transition-state theory on optB88-vdW//r2SCAN+rVV10 run on SiOCH, modeled as methylated amorphous SiO2 with 2.8 Si-CH3 and 1.4 OH per nm², dicarbonyl(methylcyclopentadienyl)(nitrosyl)molybdenum adsorbed, 1.45 nm² surface unit cell (remark: not checked against measurements; one patch of a glass that a learned potential made; the slab may have a lower form) finished: Arrhenius activation energy of molecular desorption (250 °C) = 0.92 eV, log10 of the rate constant of molecular desorption in s⁻¹ (150 °C) = 7.5, log10 of the rate constant of molecular desorption in s⁻¹ (250 °C) = 9.6, log10 of the rate constant of molecular desorption in s⁻¹ (350 °C) = 11.1, log10 of the rate constant of molecular desorption in s⁻¹ (450 °C) = 12.1
B3LYP-D4/C-PCM run on the first transition state in the aqueous cleavage of the Si-Si bond of Si(SiH3)(OH)2-SiH3 (a cluster model of silicon) by HF2⁻, 3 further explicit waters, etchant at 1 mol/L, associative path; at this point: Si-F forms and 2 H transfers finished: Si-Si distance (bond to the leaving group) = 2.339 Å, magnitude of the imaginary frequency = 100 cm-1, Si-F distance (forming bond) = 2.247 Å, angle between the forming bond and the bond to the leaving group = 75 degrees
ωB97M-V/SMD//B3LYP-D4 run on aq. reaction producing GeF(OH)2(SiH3) + SiH4 from HF + Ge(OH)2(SiH3)2, undissociated species, c = 1 mol/L, pure H2O as implicit solvent only (remark: checked against only a few measurements; the continuum hydrates HF too weakly) finished: Gibbs energy of reaction at 25 °C = -73.9 kJ/mol, electronic energy of reaction = -66.2 kJ/mol
optB88-vdW on rev-vdW-DF2 geometries run on bare monoclinic ZrO2(-111), ordered monolayer of the carboxylic acid C7H6O2 (R-COOH → RCOO* + H*, R = phenyl, H* on a surface anion) (remark: not checked against measurements; a small difference, which magnifies errors) finished: reaction energy per added molecule (on going from 2.25 to 4.51 per nm², negative if favourable) = -2.1 eV
ωB97M-V/SMD//B3LYP-D4 with no outer waters run on [Ru(NH3)5(OH)]²⁺ in aqueous solution, octahedral, S = 1/2 finished: lowest Wiberg bond order from Ru to ammonia = 0.35, highest Wiberg bond order from Ru to ammonia = 0.39, Wiberg bond order from Ru to hydroxide = 0.68
rev-vdW-DF2 run on HCHO* on CH-precovered Ir(111), 3.9 CH nm⁻², 1.03 nm² surface supercell (remark: this method missed its lab check on clean surfaces; an adsorbed state may be short-lived) finished: change in adsorption energy from the clean surface (positive if weaker) = 0.22 eV
rev-vdW-DF2 run on surface reaction CHCHCHCCHO_ads → CHCHCHCCO_ads + H_ads on single-crystal Cu(111) finished: C-H distance in the transition state (breaking bond) = 1.75 Å, magnitude of the transition state's imaginary frequency (rigid slab) = 533 cm-1, net Bader charge on the adsorbate in the transition state = -0.96 e, zero-point correction to the forward barrier = -0.19 eV
r2SCAN-D4/SMD//B3LYP-D4 run on water attack on cluster-modeled SnO2 (Sn(OH)3-OSn(OH)3) with Sn-O bond rupture in aqueous solution, +3 explicit H2O, pure H2O, hydrolysis (remark: this method missed its lab check; the metal has fewer neighbors than in many solids, so may react far more easily than its film; the metal may hold too few waters; ωB97M-V's barriers on metals are below measured ones; forms with a further bridge, which can be much lower, were left out) finished: Gibbs energy barrier at 25 °C (largest rise from the reactants or any minimum reached first) = 44.3 kJ/mol, log10 of the Eyring rate per bond in s⁻¹ (25 °C, in pure water) = 5.0
transition-state theory on rev-vdW-DF2//r2SCAN+rVV10 run on native cobalt oxide, modelled as wurtzite CoO(0001) with 5.7 bridging OH/nm², reaction Ru(tmm)(CO)3 → Ru(tmm)(CO)2* + CO (Ru(tmm)(CO)3 = tricarbonyl(trimethylenemethane)ruthenium) at a full inhibitor layer of acetylacetone (enol) (bound by Hacac + OH* → C5H7O2* + H2O; 2.8 per nm²), 1.40 nm² surface unit cell, gas-phase pressure of 10 Pa (remark: not checked against measurements; a higher saddle may lie on the way; this method nearly closes the oxide's gap; with estimated vibrations) finished: log10 of the net rate per site in s⁻¹, ignoring competing reactions (150 °C) = -28.0, log10 of the net rate per site in s⁻¹, ignoring competing reactions (250 °C) = -22.8, log10 of the net rate per site in s⁻¹, ignoring competing reactions (350 °C) = -19.2
transition-state theory on rev-vdW-DF2//r2SCAN+rVV10 (no better than guessing on published processes) run on amorphous Si3N4 with 4.3 NH2 and 4.3 NH per nm² versus amorphous SiO2 with 4.1 OH per nm², initial uptake of dichlorobis(cyclopentadienyl)hafnium with no inhibitor, precursor at 10 Pa (remark: this method missed its lab check on sticking probabilities; first steps on ideal surfaces, not a film's selectivity; one patch of a glass that a learned potential made; the reference surface relaxed to a lower form; the slab has a lower form; this approach missed its lab check on selectivity; uptake on SiO2 may be too low) finished: log10 of the uptake rate on Si3N4 over that on SiO2 (150 °C) = -4.2, log10 of the uptake rate on Si3N4 over that on SiO2 (250 °C) = -2.8, log10 of the uptake rate on Si3N4 over that on SiO2 (350 °C) = -2.1
r²SCAN run on amorphous In-Zn oxide (In:Zn = 1:3), Zn atom (bonded to 5 O; 2.56 Å from the defect) at interstitial H (charge +1; as a hydroxyl; nearest metals Zn at 2.3 Å, Zn at 2.4 Å, Zn at 2.4 Å, Zn at 2.6 Å and Zn at 2.6 Å) (remark: not checked against measurements; a learned potential made the glass; without the cell's charged background, about 0.2 eV higher per unit of positive charge; with the core hole its sign may differ) finished: initial-state Zn 1s binding-energy shift (relative to its element's mean in the defect-free film) = -0.05 eV, initial-state Zn 1s binding-energy shift (relative to the same atom without the defect) = 0.09 eV
B2GP-PLYP-D3(BJ)//ωB97X-D3(BJ) run on gaseous CMe2, name: dimethylcarbon (remark: not checked against measurements) finished: anion vertical detachment energy = 0.46 eV
r²SCAN run on amorphous InGaZnO4 (cooled at 3 K/ps), Zn atom (bonded to 4 O; 3.66 Å from the defect) at interstitial H (charge -1; as H on metal; nearest metals Zn at 1.7 Å, In at 2.0 Å, Ga at 2.4 Å, Zn at 3.0 Å and Ga at 3.1 Å) (remark: not checked against measurements; a learned potential made the glass; usually not the lowest form at this charge; without the cell's charged background, about 0.2 eV higher per unit of positive charge; with the core hole its sign may differ) finished: initial-state Zn 1s binding-energy shift (relative to its element's mean in the defect-free film) = 0.21 eV, initial-state Zn 1s binding-energy shift (relative to the same atom without the defect) = -0.09 eV
rev-vdW-DF2 run on adsorbed Rh(CH2CHCH2)(CO)2 on Rh(111) (remark: this method missed its lab check on binding energies) finished: harmonic free energy of adsorption at 10 Pa (200 °C) = -1.83 eV, harmonic free energy of adsorption at 10 Pa (300 °C) = -1.54 eV, harmonic free energy of adsorption at 10 Pa (400 °C) = -1.25 eV
HSE06+rVV10 on r2SCAN+rVV10 geometries run on single Mg atom on freestanding pristine hexagonal bilayer SiO2, landing site, 84 atoms in the sheet supercell finished: highest filled level relative to the vacuum (on the atom's side) = -4.98 eV, lowest empty level relative to the vacuum (on the atom's side) = -2.28 eV
ωB97X-D3(BJ) run on gaseous Al(nPr)Cl⁻, singlet, anion of: chloro(propyl)aluminium finished: Hirshfeld charge on the Al atom = -0.16 e, Hirshfeld charge on the propyl ligand = -0.43 e, Hirshfeld charge on the Cl atom = -0.41 e
PBE0-D3(BJ)//ωB97X-D3(BJ) run on OsO3 + O channel of gas-phase OsO4 dissociation (remark: not checked against measurements) finished: bond dissociation energy at 0 K = 4.48 eV
ωB97M-V/SMD//B3LYP-D4 run on the aqueous cleavage of the Si-O bond of Si(OH)F2-OSiH3 (a cluster model of SiO2) by acetic acid, 3 further explicit waters, etchant at 1 mol/L, associative path (remark: this method missed its lab check; in ωB97M-V/SMD it lies below a neighboring minimum, so is no barrier from that side) finished: Gibbs energy of the first transition state relative to the separated reactants (Si-O forms, 25 °C) = 32.2 kJ/mol
r2SCAN+rVV10 run on an N dangling bond (backed by two Ga and one Al) near the interface of SiO2 on the polar faces of Al0.25Ga0.75N, 0.8 Å into the Al0.25Ga0.75N from interface 2, the N face, (000-1), of Al0.25Ga0.75N against SiO2, total charge 0, reaction: N• + H2 → N-H + H (remark: one path at one site in one model; not checked against measurements) finished: energy of the transition state relative to the neutral dangling bond alone and H2 in the gas = 0.45 eV, energy of the final state relative to the neutral dangling bond alone and H2 in the gas = -0.25 eV, reaction energy from separated reactants to separated products = -0.28 eV
PBEsol (partly with r2SCAN force constants) + T-matrix and Boltzmann transport run on zinc-blende AlAs (F-43m), Hf on Al's site, charge +1, no free-carrier scattering (remark: the same calculation in r2SCAN missed its lab check on dopants that give free carriers; the defect's scattering is probably a little low) finished: lattice thermal conductivity at 300 K (1e17 defects/cm³) = 69.8 W/(m K), lattice thermal conductivity at 300 K (1e18 defects/cm³) = 64.9 W/(m K), lattice thermal conductivity at 300 K (1e19 defects/cm³) = 48.2 W/(m K), lattice thermal conductivity at 300 K (1e20 defects/cm³) = 22.7 W/(m K), lattice thermal conductivity at 300 K (1e21 defects/cm³) = 7.59 W/(m K)
r2SCAN+rVV10 run on Si0.5Ge0.5(100), with OH on each dimer's Si and H on its Ge, on alternate sides of the row, after replacing 0.8 OH per nm² by F, surface unit cell of 1.23 nm² (remark: from a provisional projection; one random arrangement of the alloy) finished: mean F-Si ICOHP (added F bonded to 1 Si) = -7.97 eV, mean F-Si bond order ICOBI (added F bonded to 1 Si) = 0.65
optB88-vdW//rev-vdW-DF2 run on reaction W(CH3C(CH2)(CH3)N)((CH3)3CN)* → W((CH3)3CN)* + CH3C(CH2)(CH3)N* on Si-terminated tetragonal WSi2(112) (remark: this method puts whole depositions too far uphill) finished: reaction energy (each species adsorbed separately) = 0.23 eV
rev-vdW-DF2 run on adsorbed CH3C layer on Sc/Si-terminated ScSi(010) (lattice constants c < a < b), 1.16 nm² surface supercell finished: work function (6.0 per nm²) = 3.14 eV, mean Bader charge per adsorbate (6.0 per nm²) = -1.64 e, work function (6.9 per nm²) = 3.18 eV, mean Bader charge per adsorbate (6.9 per nm²) = -1.62 e, work function (7.7 per nm²) = 3.17 eV, mean Bader charge per adsorbate (7.7 per nm²) = -1.63 e
r2SCAN+rVV10 run on freestanding anatase (I41/amd) TiO2 (101) slab with 4 cation layers, uncapped, biaxial strain: -2% (remark: not checked against measurements) finished: mean cation Bader charge in cation layer 1 (counted from the surface, mean of both faces) = 2.30 e, mean cation Bader charge in cation layer 2 (counted from the surface, mean of both faces) = 2.35 e